Calculations on ZrO₂:Tb (6.25 cat%) in the monoclinic P21/c phase with compensating V_O on 1.56% of sites (fully relaxed, single Zr₃₀Tb₂O₆₃ SQS) with r2SCAN+rVV10 yield an average Born effective charge of Tb of 3.96 e, an average Born effective charge of Zr of 5.27 e and an average Born effective charge of O of -2.63 e.

Calculations on HfO₂ in the tetragonal P42/nmc structure with Tb replacing 12.5% of the cations, charge-balanced by vacancies on 3.12% of the O sites (fully relaxed, single Hf₂₈Tb₄O₆₂ SQS) with r2SCAN+rVV10 (remark: the tetragonal cell is distorted, and is tetragonal only on average; the cell is held, and may deform if free) yield an average Born effective charge of Tb of 4.01 e, an average Born effective charge of Hf of 5.20 e and an average Born effective charge of O of -2.61 e.